Simulation summary

Q: What does r2SCAN+D3(BJ) give for C₂₂H₁₄N₂ (P2₁/c) (at 1.5 GPa) (remark: without LO-TO splitting)?
A: The maximum zone-center phonon frequency (no LO-TO splitting) is 3562 cm-1.